SiH3(NMe2) adsorbed on bare wurtzite ZnO(10-10), intact molecule, surface coverage 0.75 nm^-2 / r2SCAN+rVV10 (remark: at best metastable, as a reacted form is lower in r2SCAN+rVV10) / shortest bond from adsorbate N to surface Zn 1.99 Å / shortest bond from adsorbate Si to surface O 1.89 Å / largest change in Si-N bond length on adsorption 0.181 Å / largest change in Si-H bond length on adsorption 0.036 Å / largest change in C-N bond length on adsorption 0.024 Å